Calculated properties

* Rb2TlInTe2 in Pm: r2SCAN meta-GGA heat of formation -0.75 eV/atom